Calculated properties

At the DFT (r2SCAN) level, C on O's site next to Ga on Zr's site in monoclinic ZrO2 (space group P21/c) (charge +1, on the O site with 3 Zr at 2.05 to 2.16 Å) (remark: such values missed their lab check, which had only other elements) shows a ΔE_B(Zr 3d) w.r.t. perfect bulk (initial-state approx., 1 atom, 2.7 Å from defect center) of -0.08 eV, a ΔE_B(Zr 3d) w.r.t. perfect bulk (initial-state approx., 1 atom, 2.9 Å from defect center) of 0.54 eV, a ΔE_B(Zr 3d) w.r.t. perfect bulk (initial-state approx., 1 atom, 3.8 Å from defect center) of 0.37 eV and a ΔE_B(Zr 3d) w.r.t. perfect bulk (initial-state approx., 1 atom, 4.0 Å from defect center) of 0.39 eV. According to DFT (r2SCAN), bcc Mo Σ3 (111)[1-10] symmetric tilt grain boundary containing Bi solute (one solute per 0.69 nm² of boundary area) (remark: not checked against measurements) has a surface binding energy of the solute relative to a substitutional site in bulk Mo, negative for binding, for the site inherited from the cleaved boundary of -4.40 eV.